{"formula": "IrSi2", "sg": "I4/mcm", "xc": "LDA", "lowest Γ-point phonon frequency excluding acoustic modes (imaginary reported as negative) [cm-1]": 86.70}
{"formula": "P", "sg": "R-3m", "case": "at p = 2 GPa", "xc": "r2SCAN+D3(BJ)", "lowest Γ-point phonon frequency excluding acoustic modes (imaginary reported as negative) [cm-1]": 43.34}
{"formula": "Ta2NbC2Si", "sg": "I4mm", "xc": "MACE-MPA-0 (machine-learned potential)", "lowest Γ-point phonon frequency excluding acoustic modes (imaginary reported as negative) [cm-1]": 73.02}
{"formula": "In3BP3Sb", "sg": "P3m1", "xc": "PET-OMAD-S (machine-learned potential)", "lowest Γ-point phonon frequency excluding acoustic modes (imaginary reported as negative) [cm-1]": 23.51}
{"formula": "ordered Mg0.2Hg0.8Se", "sg": "I-4", "xc": "r2SCAN", "lowest Γ-point phonon frequency excluding acoustic modes (imaginary reported as negative) [cm-1]": 20.55}
{"formula": "MnPd2In", "sg": "Fm-3m", "xc": "PBEsol", "lowest Γ-point phonon frequency excluding acoustic modes (imaginary reported as negative) [cm-1]": 120.2}
{"formula": "Cs2NaGaH6", "sg": "Fm-3m", "case": "lattice parameters set to Cs2NaInH6 values", "xc": "r2SCAN", "lowest Γ-point phonon frequency excluding acoustic modes (imaginary reported as negative) [cm-1]": 68.64, "ε∞ (isotropic average)": 3.621, "static refractive index n(0) averaged over directions": 1.903, "birefringence (ne − no)": 0.000}
{"formula": "Mn2FeGe", "sg": "F-43m", "xc": "HSE06", "remark": "doubtful", "lowest Γ-point phonon frequency excluding acoustic modes (imaginary reported as negative) [cm-1]": 137.4}
{"formula": "AgPtAs", "sg": "F-43m", "xc": "PBEsol", "lowest Γ-point phonon frequency excluding acoustic modes (imaginary reported as negative) [cm-1]": 130.6}
{"formula": "Sc3Ru2Si", "sg": "P4/mmm", "xc": "PET-OMat-S (machine-learned potential)", "lowest Γ-point phonon frequency excluding acoustic modes (imaginary reported as negative) [cm-1]": 115.9}
{"formula": "InGa3AsBi3", "sg": "Amm2", "case": "+1% biaxial strain in the (001) plane, other dimensions held", "xc": "r2SCAN", "lowest Γ-point phonon frequency excluding acoustic modes (imaginary reported as negative) [cm-1]": 32.08}
{"formula": "HfGa2", "sg": "Cmcm", "xc": "PBEsol", "lowest Γ-point phonon frequency excluding acoustic modes (imaginary reported as negative) [cm-1]": 73.65}
{"formula": "TiIrBi", "sg": "F-43m", "case": "at p = 2 GPa", "xc": "r2SCAN", "lowest Γ-point phonon frequency excluding acoustic modes (imaginary reported as negative) [cm-1]": 167.4}
{"formula": "MgHfPd2", "sg": "Fm-3m", "case": "biaxial ε∥ = +1%, (111) plane", "xc": "HSE06", "lowest Γ-point phonon frequency excluding acoustic modes (imaginary reported as negative) [cm-1]": 89.55}
{"formula": "AgZr3", "sg": "I4/mmm", "case": "on the lattice of MgZr3", "xc": "PET-MAD-S 1.6 (machine-learned potential)", "lowest Γ-point phonon frequency excluding acoustic modes (imaginary reported as negative) [cm-1]": 81.14}
{"formula": "InGaNAs", "sg": "Pmc2_1", "xc": "PET-OMat-S (machine-learned potential)", "lowest Γ-point phonon frequency excluding acoustic modes (imaginary reported as negative) [cm-1]": 61.69}
{"formula": "CoSn2", "sg": "Fm-3m", "case": "biaxial ε∥ = -1%, (001) plane", "xc": "MACE-MPA-0 (machine-learned potential)", "lowest Γ-point phonon frequency excluding acoustic modes (imaginary reported as negative) [cm-1]": 144.8}
{"formula": "TiOsTe", "sg": "F-43m", "xc": "r2SCAN", "lowest Γ-point phonon frequency excluding acoustic modes (imaginary reported as negative) [cm-1]": 188.6, "birefringence (ne − no)": 0.000}
{"formula": "CaZn2Al2", "sg": "P4/nmm", "xc": "PBEsol", "lowest Γ-point phonon frequency excluding acoustic modes (imaginary reported as negative) [cm-1]": 70.62, "ρab (phonon-limited, 300 K) [μΩ-cm]": 10.84, "300 K lattice-scattering resistivity along c [μΩ-cm]": 12.13, "dimensionless electron–phonon coupling λel-ph": 0.366, "electron MFP at room temperature [nm]": 10.76}
{"formula": "HfSSe", "sg": "P3m1", "case": "biaxial ε∥ = -1.6%, (0001) plane", "xc": "PET-OMat-S+D3(BJ) (machine-learned potential)", "lowest Γ-point phonon frequency excluding acoustic modes (imaginary reported as negative) [cm-1]": 23.04}
{"formula": "ordered Hg0.2Cd0.8Se0.8Te0.2", "sg": "Imm2", "xc": "PBEsol", "lowest Γ-point phonon frequency excluding acoustic modes (imaginary reported as negative) [cm-1]": 24.90}
{"formula": "Nb5Hf", "sg": "C2/m", "case": "under uniaxial strain of -1% in the [100] direction", "xc": "PBEsol", "lowest Γ-point phonon frequency excluding acoustic modes (imaginary reported as negative) [cm-1]": 94.07}
{"formula": "InGaAlN3", "sg": "Pmm2", "xc": "r2SCAN", "lowest Γ-point phonon frequency excluding acoustic modes (imaginary reported as negative) [cm-1]": 85.47, "directionally averaged lattice thermal conductivity κL at room temperature [W/mK]": 63.84, "orientation-averaged phonon thermal conductivity at room temperature for isotopically pure material [W/mK]": 65.37}
{"formula": "kesterite Ag2ZnSiS4", "xc": "HSE06", "lowest Γ-point phonon frequency excluding acoustic modes (imaginary reported as negative) [cm-1]": 37.85}
{"formula": "SiH3I", "sg": "Pmn2_1", "case": "lattice parameters set to SiH3Br values", "xc": "LDA", "lowest Γ-point phonon frequency excluding acoustic modes (imaginary reported as negative) [cm-1]": 50.03}
{"formula": "BeZn3S4", "sg": "I-42m", "xc": "r2SCAN", "lowest Γ-point phonon frequency excluding acoustic modes (imaginary reported as negative) [cm-1]": 104.7, "directionally averaged lattice thermal conductivity κL at room temperature [W/mK]": 18.55, "κL (⊥ c, 300 K) [W/mK]": 18.57, "phonon thermal conductivity along the c-axis at room temperature [W/mK]": 18.53, "orientation-averaged phonon thermal conductivity at room temperature for isotopically pure material [W/mK]": 19.82}
{"formula": "BaMg2N2", "sg": "P-3m1", "case": "at p = 3 GPa", "xc": "PBEsol", "lowest Γ-point phonon frequency excluding acoustic modes (imaginary reported as negative) [cm-1]": 84.21, "directionally averaged lattice thermal conductivity κL at room temperature [W/mK]": 6.582, "κL (⊥ c, 300 K) [W/mK]": 7.809, "phonon thermal conductivity along the c-axis at room temperature [W/mK]": 4.128, "orientation-averaged phonon thermal conductivity at room temperature for isotopically pure material [W/mK]": 6.675}
{"formula": "Rb2PdF3Cl", "sg": "Amm2", "case": "strained +4.5% in shear between [001] and [010]", "xc": "HSE06", "lowest Γ-point phonon frequency excluding acoustic modes (imaginary reported as negative) [cm-1]": 55.96}
{"formula": "V8Rh", "sg": "I4/mmm", "xc": "PBEsol", "lowest Γ-point phonon frequency excluding acoustic modes (imaginary reported as negative) [cm-1]": 148.1}
{"formula": "CoRh4Ti5", "sg": "P4/mmm", "xc": "PET-OMat-S (machine-learned potential)", "lowest Γ-point phonon frequency excluding acoustic modes (imaginary reported as negative) [cm-1]": 52.01}
{"formula": "NbAs", "sg": "I4_1md", "case": "strained +1.8% in shear between [100] and [001]", "xc": "PBEsol", "lowest Γ-point phonon frequency excluding acoustic modes (imaginary reported as negative) [cm-1]": 149.7}
{"formula": "α-WC", "case": "biaxial ε∥ = +3%, (11-20) plane", "xc": "HSE06", "lowest Γ-point phonon frequency excluding acoustic modes (imaginary reported as negative) [cm-1]": 492.2}